{"compound": "cleavage of the Al–N(CH3)2 bond in Al(N(CH3)2)(acac)* to form Al(acac)* and N(CH3)2* on Al/Sc-terminated Al3Sc(111)", "system": "acac: acetylacetonate", "method": "rev-vdW-DF2", "Al-N distance in the transition state (breaking bond) [Å]": 2.99, "magnitude of the transition state's imaginary frequency (rigid slab) [cm-1]": 80, "net Bader charge on the adsorbate in the transition state [e]": -1.17, "zero-point correction to the forward barrier [eV]": -0.06}
{"compound": "loss of N(CH3)3 from surface-bound AlH3(N(CH3)3), giving AlH3* + N(CH3)3*, on Al/Ir-terminated IrAl(110)", "method": "rev-vdW-DF2", "remark": "it probably has a faster way to split", "Al-N distance in the transition state (breaking bond) [Å]": 3.74, "magnitude of the transition state's imaginary frequency (rigid slab) [cm-1]": 49, "net Bader charge on the adsorbate in the transition state [e]": 0.89, "zero-point correction to the forward barrier [eV]": -0.08}
{"compound": "N(CH3)2 ligand loss from Al(N(CH3)2)I* to give AlI* and N(CH3)2* on the Al-terminated (110) surface of Al3Ta", "method": "rev-vdW-DF2", "Al-N distance in the transition state (breaking bond) [Å]": 3.00, "magnitude of the transition state's imaginary frequency (rigid slab) [cm-1]": 187, "zero-point correction to the forward barrier [eV]": -0.04}
{"compound": "reaction Al(Me-amd)Cl* → AlCl* + Me-amd* on Al-terminated θ-CuAl2(001)", "system": "Me-amd: N,N'-dimethylacetamidinate", "method": "rev-vdW-DF2", "remark": "the saddle has no imaginary mode on a rigid slab", "Al-N distance in the transition state (breaking bond) [Å]": 2.88, "zero-point correction to the forward barrier [eV]": 0.00}
{"compound": "the reaction AlH(N(CH3)2)2* → AlH(N(CH3)2)* + N(CH3)2* on Al-terminated γ-TiAl(110)", "method": "rev-vdW-DF2", "Al-N distance in the transition state (breaking bond) [Å]": 3.30, "magnitude of the transition state's imaginary frequency (rigid slab) [cm-1]": 85, "net Bader charge on the adsorbate in the transition state [e]": -1.76, "zero-point correction to the forward barrier [eV]": -0.09}
{"compound": "Al(N(CH3)2)2Cl* → Al(N(CH3)2)Cl* + N(CH3)2* on the Al/Co-terminated CoAl(110) surface", "method": "rev-vdW-DF2", "remark": "the barrier may be far too high, as the path may not begin at the reactant's lowest pose", "Al-N distance in the transition state (breaking bond) [Å]": 2.30, "magnitude of the transition state's imaginary frequency (rigid slab) [cm-1]": 88, "net Bader charge on the adsorbate in the transition state [e]": -0.09, "zero-point correction to the forward barrier [eV]": -0.03}
{"compound": "formation of Al(CH3)* and N(CH3)2* from Al(N(CH3)2)(CH3)* on the Al3Ti(110) surface terminated by aluminum", "method": "rev-vdW-DF2", "Al-N distance in the transition state (breaking bond) [Å]": 3.08, "magnitude of the transition state's imaginary frequency (rigid slab) [cm-1]": 116, "net Bader charge on the adsorbate in the transition state [e]": -0.80, "zero-point correction to the forward barrier [eV]": -0.04}
{"compound": "reaction Al(N(CH3)2)2(dmap)* → Al(N(CH3)2)(dmap)* + N(CH3)2* on Al/Ni-terminated NiAl(110)", "system": "dmap: 1-dimethylamino-2-propoxide", "method": "rev-vdW-DF2", "Al-N distance in the transition state (breaking bond) [Å]": 2.66, "magnitude of the transition state's imaginary frequency (rigid slab) [cm-1]": 48, "net Bader charge on the adsorbate in the transition state [e]": -0.51, "zero-point correction to the forward barrier [eV]": 0.02}
{"compound": "formation of AlCl2* and N(CH3)2* from Al(N(CH3)2)Cl2* on the RuAl(100) surface terminated by aluminum", "method": "rev-vdW-DF2", "Al-N distance in the transition state (breaking bond) [Å]": 3.12, "magnitude of the transition state's imaginary frequency (rigid slab) [cm-1]": 147, "net Bader charge on the adsorbate in the transition state [e]": -0.56, "zero-point correction to the forward barrier [eV]": -0.06}
{"compound": "the reaction Al(Me-amd)Cl2* → AlCl2* + Me-amd* on Al/Rh-terminated RhAl(110)", "system": "Me-amd: N,N'-dimethylacetamidinate", "method": "rev-vdW-DF2", "Al-N distance in the transition state (breaking bond) [Å]": 2.88, "magnitude of the transition state's imaginary frequency (rigid slab) [cm-1]": 75, "net Bader charge on the adsorbate in the transition state [e]": -0.20, "zero-point correction to the forward barrier [eV]": -0.02}